Computed values

Compound  Space group  System  Functional  Result
Sn2Cd2SeSTe2  Pm  -  r2SCAN+rVV10  density 6.292 g/cm³; mean distance to the nearest neighbour 2.799 Å; lattice constant a 4.344 Å; lattice constant b 4.255 Å; lattice constant c 11.83 Å; β of the conventional cell 90.02 °
ordered SnZn0.5Cd0.5Te2  P3m1  periodic 1/1 multilayer  optPBE-vdW  energy of formation -0.24 eV per atom